Simulation summary

Calculations on Ga₅InP₆ (Pmm2) ([100]–[010] shear strain: +0.75%) with PBEsol (remark: doubtful) yield an electron band mass of 0.19 m_e.
With BLYP, we obtain for AgBaPTe₄ (I4̄) an electron band mass of 1.04 m_e.
Calculations on C₄F₆ (R3̄m) with LDA (remark: doubtful) yield an electron band mass of 4.59 m_e.
With r2SCAN, we obtain for Ruddlesden–Popper Hf₂Ba₃S₇ (I4/mmm) ([110]–[001] shear strain: +1.2%) an electron band mass of 0.28 m_e.
Calculations on CaAl2SnO6 (P-3m1) with r²SCAN+D3(BJ) yield an electron band mass of 0.44 m_e.
With SCAN, we obtain for TaCsCl₆ (F4̄3m) an electron band mass of 1.91 m_e.
With HSE06+D3, we obtain for C₃₄H₅₄Se₂ (P1̄) (remark: doubtful) an electron band mass of 5.40 m_e.
Calculations on Ga₅P₂AsSb₂ (I4̄m2) (under biaxial strain of -2% in the (001) plane) with r2SCAN yield an electron band mass of 0.08 m_e.